Relaxed structures from a DFT study of Hf(CH3)2Cp adsorbed on Hf/N-terminated HfN(100)

They can include metastable forms and reference structures, such as a clean host or a free molecule. Learned potentials proposed many of the starting structures, and made any amorphous part.

A slab (C7H11Hf41N40), relaxed in rev-vdW-DF2 with the first 40 atoms held:
99
Lattice="10.1277 0 0 0 10.1277 0 0 0 25" pbc="T T F"
N 0.01 0 6
Hf 5.074 0 6
N 3.048 1.013 6
Hf 8.112 1.013 6
Hf 1.023 2.026 6
N 6.087 2.026 6
Hf 4.061 3.038 6
N 9.125 3.038 6
N 2.035 4.051 6
Hf 7.099 4.051 6
Hf 0.01 5.064 6
N 5.074 5.064 6
Hf 3.048 6.077 6
N 8.112 6.077 6
N 1.023 7.089 6
Hf 6.087 7.089 6
N 4.061 8.102 6
Hf 9.125 8.102 6
Hf 2.035 9.115 6
N 7.099 9.115 6
Hf 0.01 0 8.265
N 5.074 0 8.265
Hf 3.048 1.013 8.265
N 8.112 1.013 8.265
N 1.023 2.026 8.265
Hf 6.087 2.026 8.265
N 4.061 3.038 8.265
Hf 9.125 3.038 8.265
Hf 2.035 4.051 8.265
N 7.099 4.051 8.265
N 0.01 5.064 8.265
Hf 5.074 5.064 8.265
N 3.048 6.077 8.265
Hf 8.112 6.077 8.265
Hf 1.023 7.089 8.265
N 6.087 7.089 8.265
Hf 4.061 8.102 8.265
N 9.125 8.102 8.265
N 2.035 9.115 8.265
Hf 7.099 9.115 8.265
Hf 8.111 1.026 10.517
Hf 1.02 2.022 10.516
Hf 4.08 3.042 10.522
Hf 10.119 5.061 10.521
Hf 3.066 6.068 10.516
Hf 6.091 7.057 10.528
Hf 9.118 8.084 10.51
Hf 2.038 9.115 10.528
Hf 5.074 10.126 10.518
N 3.053 1.019 10.556
N 6.09 2.029 10.579
N 9.12 3.044 10.576
N 2.035 4.05 10.562
Hf 7.097 4.059 10.617
N 5.071 5.055 10.569
N 8.113 6.075 10.568
N 1.028 7.082 10.558
N 4.066 8.095 10.556
N 7.101 9.107 10.557
N 0.003 10.119 10.553
Hf 3.037 0.996 12.707
Hf 2.038 4.041 12.698
Hf 1.03 7.094 12.697
Hf 4.058 8.111 12.702
Hf 7.101 9.104 12.69
Hf 0.025 10.115 12.694
N 8.123 0.975 12.793
Hf 6.072 1.98 12.775
N 4.032 3.021 12.8
Hf 9.16 3.007 12.773
N 7.101 4.042 12.8
N 0.046 5.066 12.801
N 3.028 6.076 12.794
N 6.079 7.11 12.824
N 9.141 8.113 12.791
N 1.029 2.015 12.857
Hf 5.069 5.063 12.852
Hf 8.119 6.075 12.851
N 2.038 9.103 12.857
N 5.076 10.116 12.857
H 4.247 5.629 14.839
H 8.405 7.039 14.837
Hf 7.105 4.042 15.002
H 6.754 0.837 15.307
H 9.33 1.706 15.299
C 4.986 4.949 15.341
C 8.24 6.049 15.338
C 7.129 1.724 15.819
C 8.497 2.187 15.814
H 4.354 4.168 15.796
H 9.217 5.821 15.796
H 5.346 5.594 16.168
H 7.559 6.337 16.165
C 6.434 2.463 16.823
C 8.608 3.197 16.815
H 5.382 2.35 17.075
H 9.514 3.747 17.059
C 7.343 3.365 17.433
H 7.106 4.076 18.221

A slab (C7H11Hf41N40), relaxed in rev-vdW-DF2 with the first 40 atoms held:
99
Lattice="10.1277 0 0 0 10.1277 0 0 0 25" pbc="T T F"
N 0.01 0 6
Hf 5.074 0 6
N 3.048 1.013 6
Hf 8.112 1.013 6
Hf 1.023 2.026 6
N 6.087 2.026 6
Hf 4.061 3.038 6
N 9.125 3.038 6
N 2.035 4.051 6
Hf 7.099 4.051 6
Hf 0.01 5.064 6
N 5.074 5.064 6
Hf 3.048 6.077 6
N 8.112 6.077 6
N 1.023 7.089 6
Hf 6.087 7.089 6
N 4.061 8.102 6
Hf 9.125 8.102 6
Hf 2.035 9.115 6
N 7.099 9.115 6
Hf 0.01 0 8.265
N 5.074 0 8.265
Hf 3.048 1.013 8.265
N 8.112 1.013 8.265
N 1.023 2.026 8.265
Hf 6.087 2.026 8.265
N 4.061 3.038 8.265
Hf 9.125 3.038 8.265
Hf 2.035 4.051 8.265
N 7.099 4.051 8.265
N 0.01 5.064 8.265
Hf 5.074 5.064 8.265
N 3.048 6.077 8.265
Hf 8.112 6.077 8.265
Hf 1.023 7.089 8.265
N 6.087 7.089 8.265
Hf 4.061 8.102 8.265
N 9.125 8.102 8.265
N 2.035 9.115 8.265
Hf 7.099 9.115 8.265
Hf 8.115 1.016 10.516
Hf 1.024 2.013 10.517
Hf 4.061 3.039 10.518
Hf 7.096 4.051 10.528
Hf 0.017 5.082 10.51
Hf 3.044 6.109 10.528
Hf 6.069 7.098 10.516
Hf 9.144 8.105 10.522
Hf 5.055 10.124 10.522
N 3.045 1.009 10.579
N 6.082 2.019 10.557
N 9.132 3.047 10.553
N 2.034 4.059 10.556
N 5.069 5.071 10.556
N 8.106 6.084 10.558
N 1.022 7.091 10.568
N 4.064 8.111 10.569
Hf 2.038 9.107 10.617
N 7.1 9.116 10.562
N 0.015 10.122 10.576
Hf 6.098 2.042 12.707
Hf 9.11 3.051 12.694
Hf 2.034 4.061 12.69
Hf 5.077 5.055 12.702
Hf 8.104 6.072 12.696
Hf 7.097 9.125 12.698
N 5.103 0.017 12.801
Hf 10.103 0.031 12.774
Hf 3.063 1.058 12.775
N 1.012 2.064 12.794
N 10.122 5.053 12.79
N 3.056 6.056 12.824
Hf 1.016 7.09 12.85
N 6.107 7.09 12.794
N 9.089 8.1 12.802
N 2.034 9.123 12.801
N 8.106 1.023 12.857
N 4.059 3.05 12.857
N 7.097 4.063 12.857
Hf 4.066 8.103 12.852
H 0.732 6.121 14.835
H 4.9 7.556 14.841
Hf 2.026 9.121 15.002
H 9.922 1.326 15.288
H 2.37 2.196 15.317
C 0.894 7.112 15.336
C 4.149 8.222 15.343
C 0.625 0.842 15.805
C 1.992 1.308 15.824
H 10.043 7.339 15.791
H 4.767 9.009 15.806
H 1.573 6.826 16.166
H 3.792 7.568 16.164
C 2.679 0.568 16.833
C 0.507 9.958 16.805
H 9.727 9.406 17.038
H 3.728 0.683 17.096
C 1.766 9.792 17.433
H 1.998 9.078 18.222

A slab (C7H11Hf41N40), relaxed in rev-vdW-DF2 with the first 40 atoms held:
99
Lattice="10.1277 0 0 0 10.1277 0 0 0 25" pbc="T T F"
N 0.01 0 6
Hf 5.074 0 6
N 3.048 1.013 6
Hf 8.112 1.013 6
Hf 1.023 2.026 6
N 6.087 2.026 6
Hf 4.061 3.038 6
N 9.125 3.038 6
N 2.035 4.051 6
Hf 7.099 4.051 6
Hf 0.01 5.064 6
N 5.074 5.064 6
Hf 3.048 6.077 6
N 8.112 6.077 6
N 1.023 7.089 6
Hf 6.087 7.089 6
N 4.061 8.102 6
Hf 9.125 8.102 6
Hf 2.035 9.115 6
N 7.099 9.115 6
Hf 0.01 0 8.265
N 5.074 0 8.265
Hf 3.048 1.013 8.265
N 8.112 1.013 8.265
N 1.023 2.026 8.265
Hf 6.087 2.026 8.265
N 4.061 3.038 8.265
Hf 9.125 3.038 8.265
Hf 2.035 4.051 8.265
N 7.099 4.051 8.265
N 0.01 5.064 8.265
Hf 5.074 5.064 8.265
N 3.048 6.077 8.265
Hf 8.112 6.077 8.265
Hf 1.023 7.089 8.265
N 6.087 7.089 8.265
Hf 4.061 8.102 8.265
N 9.125 8.102 8.265
N 2.035 9.115 8.265
Hf 7.099 9.115 8.265
Hf 8.105 0.995 10.51
Hf 1.026 2.026 10.528
Hf 4.061 3.037 10.518
Hf 7.099 4.064 10.517
Hf 0.007 5.061 10.517
Hf 3.067 6.081 10.522
Hf 9.106 8.099 10.522
Hf 2.054 9.106 10.516
Hf 5.078 10.095 10.528
N 3.054 1.005 10.557
N 6.089 2.017 10.556
N 9.118 3.029 10.552
N 2.04 4.058 10.557
N 5.078 5.068 10.58
N 8.108 6.082 10.576
N 1.022 7.089 10.562
Hf 6.085 7.098 10.617
N 4.059 8.094 10.57
N 7.101 9.114 10.567
N 0.016 10.121 10.559
Hf 0.017 0.004 12.697
Hf 3.046 1.022 12.703
Hf 6.088 2.016 12.69
Hf 9.14 3.025 12.694
Hf 2.026 4.034 12.708
Hf 1.025 7.079 12.697
N 5.066 0.021 12.823
N 8.129 1.024 12.79
N 7.11 4.013 12.794
Hf 5.059 5.019 12.773
Hf 8.147 6.046 12.775
N 3.02 6.059 12.8
N 6.089 7.081 12.801
N 9.162 8.104 12.802
N 2.017 9.115 12.796
Hf 7.105 9.117 12.848
N 1.025 2.013 12.856
N 4.064 3.027 12.857
N 0.017 5.053 12.856
Hf 4.058 8.099 12.854
H 3.199 8.592 14.843
H 7.316 10.113 14.832
Hf 6.106 7.086 15.002
H 5.846 3.883 15.34
H 8.402 4.806 15.266
C 3.972 7.956 15.35
C 7.206 9.114 15.329
C 6.214 4.777 15.843
C 7.568 5.277 15.79
H 3.377 7.15 15.812
H 8.194 8.929 15.78
H 4.301 8.624 16.17
H 6.517 9.363 16.162
C 7.681 6.3 16.78
C 5.528 5.509 16.857
H 8.579 6.875 16.992
H 4.487 5.372 17.14
C 6.43 6.44 17.432
H 6.197 7.153 18.22
